Calculated properties

r2SCAN+rVV10 gives an unsupported 5-cation-layer ZrO$_2$ ($\bar{1}$11) slab cleaved from the monoclinic P21/c phase (each face losing 2 O per 44 Å² and gaining 2 F for every O lost) (remark: the same calculation in HSE06 missed its lab check; the k-mesh can miss a band edge) an ionisation potential from the bulk valence band maximum at the higher-vacuum-level face of 9.03 eV and an ionization energy (IE) from the bulk VBM to the lower of the two faces' vacuum levels of 8.24 eV. one-shot HSE06 on r2SCAN+rVV10 orbitals and geometries predicts that a vacuum-separated HfO$_2$ (110) slab containing 6 cation planes and constructed from the tetragonal structure (space group P42/nmc) (clean surfaces, relaxed under symmetry constraints at biaxial strain ε = +3%, indices of the 3.6 × 3.6 × 5.2 Å bulk cell) (remark: this method missed its lab check; keeps its phase only while its symmetry is held; the k-mesh can miss a band edge) has a depth of the bulk valence band maximum below the average of the two surface vacuum levels of 8.68 eV.